DFT results

1. MgCdPb2O4 in Pmm2, no. 25: r2SCAN+D3(BJ) threshold energy for strong absorption (10 per micrometer) 2.390 eV, reflectance (589 nm) 22.55 %, refractive index n (λ = 589 nm) 2.808, extinction coefficient at 589 nm 0.012, refractive index n (λ = 193 nm) 1.876, extinction coefficient at 193 nm 1.364
2. LiBSe2 in I-42d, no. 122, uniaxially strained by -1.5% along [001], zero transverse strain: r2SCAN threshold energy for strong absorption (10 per micrometer) 4.205 eV, reflectance (589 nm) 19.94 %, refractive index n (λ = 589 nm) 2.614, extinction coefficient at 589 nm 0.000, refractive index n (λ = 193 nm) 2.702, extinction coefficient at 193 nm 2.424
3. BeCu2GeS4 in I-4: MGGAC threshold energy for strong absorption (10 per micrometer) 2.432 eV, reflectance (589 nm) 25.00 %, refractive index n (λ = 589 nm) 3.000, extinction coefficient at 589 nm 0.041, refractive index n (λ = 193 nm) 2.400, extinction coefficient at 193 nm 1.316
4. Cu2ZnSnS4 in Pmn21, no. 31, at 12 GPa: r2SCAN threshold energy for strong absorption (10 per micrometer) 2.419 eV, reflectance (589 nm) 25.91 %, refractive index n (λ = 589 nm) 3.034, extinction coefficient at 589 nm 0.324, refractive index n (λ = 193 nm) 2.655, extinction coefficient at 193 nm 1.709 [measured: Cu2ZnSnS4 (I-4) at ambient pressure: refractive index 1.912 (at 193.7 nm, 300 K, spectroscopic ellipsometry)]
5. CdAs2 in I4122, -1% biaxial strain in the (110) plane: r2SCAN threshold energy for strong absorption (10 per micrometer) 1.903 eV, reflectance (589 nm) 43.55 %, refractive index n (λ = 589 nm) 4.732, extinction coefficient at 589 nm 0.823, refractive index n (λ = 193 nm) 1.289, extinction coefficient at 193 nm 2.255
6. CS2 in Cmce, no. 64, at 2 GPa: HSE06+D3 threshold energy for strong absorption (10 per micrometer) 3.882 eV, reflectance (589 nm) 15.71 %, refractive index n (λ = 589 nm) 2.313, extinction coefficient at 589 nm 0.000, refractive index n (λ = 193 nm) 0.355, extinction coefficient at 193 nm 0.915
7. In2Ge2O5 in P-3m1, no. 164: SG4 threshold energy for strong absorption (10 per micrometer) 1.528 eV, reflectance (589 nm) 29.67 %, refractive index n (λ = 589 nm) 3.239, extinction coefficient at 589 nm 0.674, refractive index n (λ = 193 nm) 1.545, extinction coefficient at 193 nm 1.392
8. GeCl3 in R-3, no. 148, at 4 GPa: evGW0@r2SCAN threshold energy for strong absorption (10 per micrometer) 6.842 eV, extinction coefficient at 589 nm 0.000
9. Cu2CdSiTe4 in Ama2, no. 40: r2SCAN threshold energy for strong absorption (10 per micrometer) 1.350 eV, reflectance (589 nm) 31.23 %, refractive index n (λ = 589 nm) 3.328, extinction coefficient at 589 nm 0.790, refractive index n (λ = 193 nm) 1.620, extinction coefficient at 193 nm 2.210
10. Mg3OSe2 in Immm, no. 71: TPSS threshold energy for strong absorption (10 per micrometer) 3.675 eV, reflectance (589 nm) 20.01 %, refractive index n (λ = 589 nm) 2.618, extinction coefficient at 589 nm 0.041, refractive index n (λ = 193 nm) 2.631, extinction coefficient at 193 nm 2.200
11. Hf4ZrTiN4O6 in Cm, no. 8, at 4 GPa: M06-2X threshold energy for strong absorption (10 per micrometer) 6.794 eV, reflectance (589 nm) 11.52 %, refractive index n (λ = 589 nm) 2.027, extinction coefficient at 589 nm 0.000, refractive index n (λ = 193 nm) 2.495, extinction coefficient at 193 nm 0.000
12. Cu3AgZn2Si2Te8 in C2, no. 5, (010)-plane biaxial strain: +1%, cell clamped out of plane: ωB97X threshold energy for strong absorption (10 per micrometer) 5.424 eV, reflectance (589 nm) 16.47 %, refractive index n (λ = 589 nm) 2.366, extinction coefficient at 589 nm 0.000, refractive index n (λ = 193 nm) 3.046, extinction coefficient at 193 nm 0.961
13. LaAlSe2 in Cm, no. 8, at 6 GPa: evGW0@r2SCAN threshold energy for strong absorption (10 per micrometer) 2.299 eV, reflectance (589 nm) 35.15 %, refractive index n (λ = 589 nm) 3.892, extinction coefficient at 589 nm 0.270, refractive index n (λ = 193 nm) 2.821, extinction coefficient at 193 nm 2.127
14. BaZrO3 in I4/mcm, no. 140, [100], [001] shear strain component = +6.75%: HSE06 threshold energy for strong absorption (10 per micrometer) 5.366 eV, reflectance (589 nm) 13.34 %, refractive index n (λ = 589 nm) 2.151, extinction coefficient at 589 nm 0.000, refractive index n (λ = 193 nm) 2.787, extinction coefficient at 193 nm 0.602
15. BaSrLaBiO6 in Cm, no. 8: evGW0@r2SCAN threshold energy for strong absorption (10 per micrometer) 4.908 eV, reflectance (589 nm) 10.88 %, refractive index n (λ = 589 nm) 1.984, extinction coefficient at 589 nm 0.000, refractive index n (λ = 193 nm) 1.922, extinction coefficient at 193 nm 0.108
16. rhombohedral AgBiSe2: LDA threshold energy for strong absorption (10 per micrometer) 1.226 eV, reflectance (589 nm) 65.93 %, refractive index n (λ = 589 nm) 5.906, extinction coefficient at 589 nm 4.652, refractive index n (λ = 193 nm) 1.072, extinction coefficient at 193 nm 1.419